HSE06 hybrid DFT predicts that the (010) surface plane of BaC2 [C2/c] (9.4 Å film) has an ionization energy of 4.8 eV. DFT (PBEsol) gives the (10-10) surface plane of RbKNaSb [P-3m1] (9.7 Å film) an ionization energy of 2.4 eV. SCAN gives a nanosheet of HfZrSSe3 [Cm] (3 layers) (remark: doubtful) an ionization energy of 6.0 eV. r2SCAN meta-GGA predicts that the (11-20) surface plane of YScCS [R3m] (5.3 Å film) has an ionization energy of 3.3 eV. r2SCAN meta-GGA predicts that the (100) surface plane of Cu2InAlTe4 [I-4] (15.2 Å film) has an ionization energy of 4.8 eV. HSE06 hybrid DFT predicts that the (010) surface plane of KCl2 [C2/m] (8.7 Å film) has an ionization energy of 6.8 eV. HSE06 hybrid DFT gives the (100) surface plane of ScGeSe [P4/nmm] (7.3 Å film) an ionization energy of 5.3 eV. BEEF-vdW predicts that the (110) surface plane of MgCu2SiS2Se2 [Fmm2] (8.3 Å film) has an ionization energy of 5.6 eV. HSEsol predicts that the (11-20) surface of MgPbSnSe3 [P3m1] (8.3 Å film) has an ionization energy of 5.2 eV. vdW-DF3-opt1 predicts that a nanosheet of Al2Te5 [C2/m] (1 layer) has an ionization energy of 5.1 eV. HISS gives neutral Te on the Se site (TeSe) in a sheet of Pt3TeS4Se (36-atom cell) (remark: doubtful) an ionization energy of 6.1 eV. r2SCAN meta-GGA predicts that the (0001) surface plane of Ba3AlN3 [P6_3/m] (11.1 Å film) has an ionization energy of 2.8 eV.